First-principles data

[r2SCAN molecular dynamics] bare TiN(100) modified by 2:1 O-for-N replacement (11.2/nm²), recoil ejection of O from the surface, kick along the outward normal to the O atom, which has 2 O-Ti bonds to the surface and lies 0.08 Å below the highest atom, 0.71 nm² cell at 0 K, one trajectory after a recoil of 11.31 eV: local magnetic moment in the atomic spheres of the O at 4.71 fs = 0.00 μ_B, local magnetic moment in the atomic spheres of the O at 9.97 fs = 0.00 μ_B, local magnetic moment in the atomic spheres of the O at 15.22 fs = 0.00 μ_B, local magnetic moment in the atomic spheres of the O at 22.88 fs = 0.86 μ_B, local magnetic moment in the atomic spheres of the O at 31.93 fs = 1.06 μ_B, local magnetic moment in the atomic spheres of the O at 42.42 fs = 1.15 μ_B
[r2SCAN molecular dynamics] bare anatase TiO2(001), recoil ejection of O from the surface, kick along the outward normal to the O atom, which has 2 O-Ti bonds to the surface and lies 0.01 Å below the highest atom, 1.28 nm² cell at 0 K, one trajectory after a recoil of 10.17 eV: local magnetic moment in the atomic spheres of the O at 4.93 fs = 0.00 μ_B, local magnetic moment in the atomic spheres of the O at 10.32 fs = 0.00 μ_B, local magnetic moment in the atomic spheres of the O at 15.59 fs = 0.00 μ_B, local magnetic moment in the atomic spheres of the O at 23.34 fs = 0.91 μ_B, local magnetic moment in the atomic spheres of the O at 32.7 fs = 1.08 μ_B, local magnetic moment in the atomic spheres of the O at 43.88 fs = 1.22 μ_B